Calculations on a Ga atom (bonded to 4 O at 1.82 to 1.88 Å) (the higher in coupling of 2 such) in amorphous In-Ga oxide (In:Ga = 1:1) (defect-free, quenched sample 3) with HSE06 on r²SCAN geometries (remark: such values missed their lab check; a learned potential made the glass) yield a ⁷¹Ga quadrupole coupling C_Q (eQV_zz/h) of 7.8 MHz.
Calculations on a Ga atom (bonded to 4 O; to 5 O without the defect; 2.26 Å from the defect) at an O vacancy (charge +2; the missing O was bonded to 2 Ga and 1 Zn; nearest metals Zn at 1.6 Å, Ga at 2.3 Å, Ga at 2.3 Å, Ga at 2.6 Å and Ga at 3.2 Å) in glassy InGaZnO₄ with HSE06 on r²SCAN geometries (remark: such values missed their lab check; a learned potential made the glass) yield a ⁷¹Ga quadrupole coupling C_Q (eQV_zz/h) of 25.3 MHz.
Calculations on a Ga atom (bonded to 4 O; 2.95 Å from the defect) at interstitial H (charge +1; as a hydroxyl; nearest metals Zn at 2.5 Å, Zn at 2.5 Å, In at 2.7 Å, Ga at 2.9 Å and Zn at 3.0 Å) in a-In–Ga–Zn–O with cation ratio In:Ga:Zn = 1:3:6 with r2SCAN meta-GGA (remark: such values missed their lab check; a learned potential made the glass; the structure isn't a minimum in HSE06) yield a ⁷¹Ga quadrupole coupling C_Q (eQV_zz/h) of 11.7 MHz and a η (EFG) of 0.50.
With HSE06 on r²SCAN geometries, we obtain for a Ga atom (bonded to 5 O; 2.35 Å from the defect) at interstitial H (charge +1; as a hydroxyl; nearest metals Ga at 2.3 Å, Zn at 2.3 Å, Ga at 2.4 Å, Ga at 2.6 Å and Zn at 2.8 Å) in amorphous GaZnO_x (Ga/Zn = 1/1) (remark: such values missed their lab check; a learned potential made the glass) a ⁷¹Ga quadrupole coupling C_Q (eQV_zz/h) of 11.6 MHz.
Calculations on a Ga atom (bonded to 4 O; 3.75 Å from the defect) at an O vacancy (charge 0; the missing O was bonded to 3 Ga; nearest metals Ga at 1.5 Å, Ga at 1.6 Å, Ga at 2.2 Å, Ga at 3.4 Å and Ga at 3.7 Å) in amorphous GaZnO_x (Ga/Zn = 5/1) with HSE06 on r²SCAN geometries (remark: such values missed their lab check; a learned potential made the glass) yield a ⁷¹Ga quadrupole coupling C_Q (eQV_zz/h) of 27.6 MHz.
With HSE06 on r²SCAN geometries, we obtain for a Ga atom (bonded to 5 O; 3.25 Å from the defect) at an O vacancy holding one H (charge +1; as H on metal; the missing O was bonded to 3 Ga; nearest metals Ga at 1.9 Å, Ga at 2.4 Å, Ga at 2.6 Å, Ga at 3.0 Å and Zn at 3.3 Å) in amorphous GaZnO_x (Ga/Zn = 2/1) (remark: such values missed their lab check; a learned potential made the glass; includes a lasting rearrangement of the glass) a ⁷¹Ga quadrupole coupling C_Q (eQV_zz/h) of -10.2 MHz.
With LAK on r²SCAN geometries, we obtain for a Ga atom (bonded to 4 O; 2.45 Å from the defect) at interstitial H (charge -1; as a hydroxyl; nearest metals Zn at 2.3 Å, Ga at 2.5 Å, In at 2.5 Å, Zn at 2.7 Å and Ga at 2.8 Å) in a-In–Ga–Zn–O with cation ratio In:Ga:Zn = 4:1:1 (remark: such values missed their lab check; a learned potential made the glass; it may ionize in a larger cell; metals trap two of the electrons, and in HSE06 such forms are almost never as stable as charge +1; the sign means little, as η is near 1) a ⁷¹Ga quadrupole coupling C_Q (eQV_zz/h) of -14.1 MHz.
With HSE06 on r²SCAN geometries, we obtain for a Ga atom (bonded to 5 O; 2.65 Å from the defect) at interstitial H (charge -1; as a hydroxyl; nearest metals Zn at 2.2 Å, Ga at 2.5 Å, Ga at 2.7 Å, In at 2.8 Å and Ga at 3.0 Å) in a-In–Ga–Zn–O with cation ratio In:Ga:Zn = 1:3:2 (remark: such values missed their lab check; a learned potential made the glass; it may ionize in a larger cell; metals trap two of the electrons, and in HSE06 such forms are almost never as stable as charge +1; includes a lasting rearrangement of the glass) a ⁷¹Ga quadrupole coupling C_Q (eQV_zz/h) of 23.4 MHz.